First-principles data

EuSO4 [I-42m]; DFT (r2SCAN); density ρ 4.83 g/cc; cohesive energy per atom 5.09 eV per atom; vs expt.: EuSO4 (BaSO4 type, Pnma): density = 5.409 g/cm³ (X-ray diffraction)
MgF2 [Fd-3m]; r²SCAN+U; density ρ 1.30 g/cc; vs expt.: MgF2 (P42/mnm): density = 3.18 g/cm³ (Irtran-1)
Ca2ThBr6 [P21/m]; r²SCAN+rVV10; density ρ 4.57 g/cc; energy above the lowest-energy combination of other phases 43 meV atom⁻¹; cohesive energy per atom 4.23 eV per atom
CsLiSO4 [F-43m]; DFT (r2SCAN); density ρ 3.29 g/cc; energy above the lowest-energy combination of other phases 11 meV atom⁻¹; cohesive energy per atom 4.42 eV per atom
Sr7LaAs6 [R3]; DFT-PBE; density ρ 4.69 g/cc; energy above the lowest-energy combination of other phases 8 meV atom⁻¹; cohesive energy per atom 3.56 eV per atom; density of states at the Fermi energy 0.55 per eV per atom
Tl3NbS4 [I-43m]; DFT (r2SCAN); density ρ 6.00 g/cc; energy above the lowest-energy combination of other phases -58 meV atom⁻¹; cohesive energy per atom 3.86 eV per atom
Y2As [P-3m1]; DFT-PBE; density ρ 4.72 g/cc; cohesive energy per atom 4.69 eV per atom; density of states at the Fermi energy 1.25 per eV per atom
BaNd2ZnS5 [I4/mcm]; r²SCANh; density ρ 5.10 g/cc; energy above the lowest-energy combination of other phases 16 meV atom⁻¹
Li5Mg3MoO8F [P1]; DFT (r2SCAN); density ρ 3.63 g/cc; cohesive energy per atom 4.90 eV per atom
TlCa2SbTe4 [R3m]; DFT (r2SCAN); density ρ 5.60 g/cc; cohesive energy per atom 3.29 eV per atom
AgSbTe2 [I-42d]; r²SCAN+rVV10; density ρ 5.53 g/cc; cohesive energy per atom 2.64 eV per atom; vs expt.: AgSbTe2 (Fm-3m): density = 7.12 g/cm³ (X-ray density)
V2NF [P21/c]; DFT (r2SCAN); density ρ 5.37 g/cc; energy above the lowest-energy combination of other phases 493 meV atom⁻¹; cohesive energy per atom 5.15 eV per atom
LiCoVF6 [P42nm]; r²SCAN+U; density ρ 3.85 g/cc; energy above the lowest-energy combination of other phases -8 meV atom⁻¹
Y2CuMnO6 [P21/c]; DFT (r2SCAN); density ρ 5.99 g/cc; energy above the lowest-energy combination of other phases 6 meV atom⁻¹; cohesive energy per atom 5.98 eV per atom
MgAl2SiN4 [Pmn21]; DFT (r2SCAN); density ρ 3.21 g/cc; cohesive energy per atom 5.59 eV per atom
CsCu3TiS4 [P21/m]; r²SCAN+rVV10; density ρ 4.25 g/cc; energy above the lowest-energy combination of other phases 3 meV atom⁻¹; cohesive energy per atom 4.37 eV per atom